DFT results

gaseous PtCl2(CO)2 (name: dicarbonyldichloroplatinum) was studied in ωB97M-V//ωB97X-D3(BJ), where its E(cation, optimized) − E(cation, neutral geometry) equals -0.52 eV and its ΔE_relax (anion, neutral geometry → anion geometry) equals -0.69 eV.

Within ωB97M-V//ωB97X-D3(BJ), gaseous CuCp(OH) (name: (cyclopentadienyl)(hydroxo)copper) is found to have an E(cation, optimized) − E(cation, neutral geometry) of -0.20 eV and an anion energy change on relaxation from the neutral geometry (with rearrangement) of -0.40 eV.

gaseous Si(SiH3)F (name: fluoro(silyl)silicon) was studied in ωB97M-V//ωB97X-D3(BJ), where its E(cation, optimized) − E(cation, neutral geometry) equals -0.39 eV and its ΔE_relax (anion, neutral geometry → anion geometry) equals -0.16 eV.

gaseous TeBr(NH2) (name: amidobromotellurium) was studied in ωB97M-V//ωB97X-D3(BJ), where its E(cation, optimized) − E(cation, neutral geometry) equals -0.21 eV and its ΔE_relax (anion, neutral geometry → anion geometry) equals -1.21 eV.

Within ωB97M-V//ωB97X-D3(BJ), gaseous RuH2(CO)4 (name: tetracarbonyldihydridoruthenium) is found to have a cation relaxation energy (E_rearranged − E_neutral geometry) of -1.66 eV.

gaseous VBr4 (name: vanadium tetrabromide) was studied in ωB97M-V//ωB97X-D3(BJ), where its E(cation, optimized) − E(cation, neutral geometry) equals -0.19 eV and its ΔE_relax (anion, neutral geometry → anion geometry) equals -0.44 eV.

gaseous TaF3(OH) (name: trifluoro(hydroxo)tantalum) was studied in ωB97M-V//ωB97X-D3(BJ), where its E(cation, optimized) − E(cation, neutral geometry) equals -1.46 eV and its ΔE_relax (anion, neutral geometry → anion geometry) equals -0.80 eV.

gaseous Zn(CH2SiMe3)Cl (name: chloro(trimethylsilylmethyl)zinc) was studied in ωB97M-V//ωB97X-D3(BJ), where its E(cation, optimized) − E(cation, neutral geometry) equals -0.69 eV.

Within ωB97M-V//ωB97X-D3(BJ), gaseous AlCpCl2 (name: dichloro(cyclopentadienyl)aluminium) is found to have an E(cation, optimized) − E(cation, neutral geometry) of -0.49 eV.

Within ωB97M-V//ωB97X-D3(BJ), gaseous GaCl2(NEtMe) (name: dichloro(ethylmethylamido)gallium) is found to have an E(cation, optimized) − E(cation, neutral geometry) of -0.42 eV.

Within ωB97M-V//ωB97X-D3(BJ), gaseous SiH3Br (name: bromosilane) is found to have an E(cation, optimized) − E(cation, neutral geometry) of -0.27 eV.

Within ωB97M-V//ωB97X-D3(BJ), gaseous Sn(OH)(dmap) (name: (1-dimethylamino-2-propoxo)(hydroxo)tin) is found to have an E(cation, optimized) − E(cation, neutral geometry) of -0.46 eV.